CrB-type ScSi (Cmcm, No. 63) | r2SCAN | G: 76 GPa | Young's modulus: 184 GPa
Ti$_5$In$_2$Sb (I4/mmm, No. 139) | r2SCAN+rVV10 | G: 69 GPa | Young's modulus: 173 GPa
BaS$_4$O$_{13}$ (C2/c, No. 15) | r2SCAN | G: 12 GPa | Young's modulus: 31 GPa
Ga$_4$GeS$_4$ (Pa$\bar{3}$, No. 205) | r2SCAN | G: 33 GPa | Young's modulus: 80 GPa
LiCaPO$_4$ (P6$_1$, No. 169) | r2SCAN | G: 47 GPa | Young's modulus: 117 GPa
LiNi3O4 (C2/m) | r2SCAN+U | G: 96.1 GPa | Young's modulus: 244 GPa
Rb$_2$K$_2$OI$_2$ (I4/mmm, No. 139) | r2SCAN+rVV10 | G: 7 GPa | Young's modulus: 19 GPa
LiMgVO$_4$ (Cmcm, No. 63) | r2SCAN | G: 61 GPa | Young's modulus: 152 GPa
LiAgO$_2$ (P2$_1$/c, No. 14) | r2SCAN | G: 30 GPa | Young's modulus: 79 GPa
Zn$_2$SnSiAs$_4$ (I$\bar{4}$, No. 82) | r2SCAN | G: 41 GPa | Young's modulus: 102 GPa
Ba2Cu3NdO6 (P4/mmm, #123) | r2SCAN | G: 46 GPa | Young's modulus: 120 GPa
LaCoGeN (P4/nmm, No. 129) | r2SCAN | G: 73 GPa | Young's modulus: 187 GPa